Computed values

Q: What does GGA-PBEsol give for the (0001) ε-Lu$_{2}$S$_{3}$ surface (6.0 Å film)?
A: The surface energy is 1.02 J/m².

Task: estimate the GGA-PBE result for the (010) CdZnO$_{2}$ surface (space group Pmc2$_{1}$) (18.2 Å film).
Answer: surface energy 0.74 J/m²

Task: estimate the SevenNet-0 (machine-learned potential) result for the (11$\bar{2}$0) Zn$_{5}$SSe$_{2}$Te$_{2}$ surface (space group R3m) (4.1 Å film).
Answer: surface energy 0.17 J/m²

Task: estimate the PBE+D3(BJ) result for the (11$\bar{2}$0) AlBiO$_{3}$ surface (space group R$\bar{3}$) (10.1 Å film) (remark: doubtful: it includes the strain energy of another functional's geometry).
Answer: surface energy 1.02 J/m²

Q: What does GGA-PBE give for the (010) SnPbSTe surface (space group Cm) (4.4 Å film)?
A: The surface energy is 0.13 J/m².

Q: What does PET-MAD-S 1.6 (machine-learned potential) give for the (10$\bar{1}$0) Al$_{6}$As$_{5}$P surface (space group P31m) (12.1 Å film)?
A: The surface energy is 0.78 J/m².

Task: estimate the r2SCAN+rVV10 result for the (010) Nb$_{2}$CN surface (space group Pmmn) (4.4 Å film) (remark: doubtful: it includes the strain energy of another functional's geometry).
Answer: surface energy 1.72 J/m²

Q: What does GGA-PBEsol give for the (100) Zr$_{2}$Co$_{2}$In surface (space group P4/mbm) (7.1 Å film)?
A: The surface energy is 1.96 J/m².

Task: estimate the GGA-PBEsol result for the (010) PtNi$_{2}$ surface (space group P2$_{1}$/m) (6.7 Å film).
Answer: surface energy 2.81 J/m²

Task: estimate the PBE+D3(BJ) result for the (11$\bar{2}$0) GaAlN$_{2}$ surface (space group P3m1) (6.3 Å film) (remark: doubtful: it includes the strain energy of another functional's geometry).
Answer: surface energy 2.34 J/m²

Q: What does MACE-MPA-0+D3(BJ) (machine-learned potential) give for the (001) surface of AlTaO4 (space group P2/c) (4.9 Å film)?
A: The surface energy is 1.42 J/m².

Task: estimate the CHGNet 0.3.0 (machine-learned potential) result for the (11$\bar{2}$0) α-LiAlO$_{2}$ surface (8.4 Å film).
Answer: surface energy 1.46 J/m²

Task: estimate the GGA-PBEsol result for the (100) Al$_{3}$As$_{2}$Bi surface (space group I$\bar{4}$m2) (4.2 Å film).
Answer: surface energy 0.54 J/m²

Q: What does GGA-PBEsol give for the (110) ZrCd$_{2}$ surface (space group I4/mmm) (8.8 Å film)?
A: The surface energy is 1.31 J/m².

Q: What does MACE-MPA-0 (machine-learned potential) give for the (100) Al$_{2}$BN$_{3}$ surface (space group Cmc2$_{1}$) (8.9 Å film)?
A: The surface energy is 2.36 J/m².

Task: estimate the SCAN result for the (010) InGa$_{2}$As$_{3}$ surface (space group Imm2) (18.7 Å film) (remark: doubtful: it includes the strain energy of another functional's geometry).
Answer: surface energy 0.68 J/m²

Q: What does WC give for the (11$\bar{2}$0) In$_{5}$P$_{2}$AsSb$_{2}$ surface (space group R3m) (6.5 Å film) (remark: doubtful: it includes the strain energy of another functional's geometry)?
A: The surface energy is 0.52 J/m².

Q: What does GGA-PBEsol give for the (0001) hcp Zn surface (12.0 Å film)?
A: The surface energy is 0.48 J/m².
Experiment gives the (0001) surface of Zn (P63/mmc) a surface energy of 0.575 J/m² (hcp, single crystal, (0001) face, cleavage).

Q: What does GGA-PBEsol give for the (010) surface of Mg3Cd2O5 (space group Immm) (6.7 Å film)?
A: The surface energy is 0.77 J/m².

Task: estimate the LDA result for the (111) surface of Ag3Pt (space group Pm-3m) (6.9 Å film).
Answer: surface energy 1.49 J/m²

Task: estimate the GGA-PBEsol result for the (110) face of hafnon (HfSiO$_{4}$) (11.7 Å film) (remark: doubtful: it includes the strain energy of another functional's geometry).
Answer: surface energy 1.38 J/m²

Task: estimate the LDA result for the (11-20) surface of NiAs-type NiTe (space group P63/mmc) (4.0 Å film).
Answer: surface energy 0.59 J/m²

Q: What does GGA-PBEsol give for the (10$\bar{1}$0) wurtzite CdTe surface (space group P6$_{3}$mc) (7.9 Å film)?
A: The surface energy is 0.24 J/m².

Task: estimate the SevenNet-0 (machine-learned potential) result for the (001) surface of theta-Al2O3 (space group C2/m) (21.9 Å film).
Answer: surface energy 1.32 J/m²
Measurements on Al2O3 (phase not stated) find a mean surface energy of 0.905 J/m² (face).